{"formula": "Nb2N", "sg": "P-31m", "case": "dissolved Al, rich limits set by the pure elements or spontaneous vacancies, ignoring other compounds", "xc": "optB86b-vdW on r2SCAN geometries", "remark": "the same calculation in r2SCAN missed its lab check", "equilibrium activation energy of diffusion by Nb vacancies, from its most stable site (Nb-rich) [eV]": 5.98, "equilibrium activation energy of diffusion by Nb vacancies, from its most stable site (N-rich) [eV]": 4.40}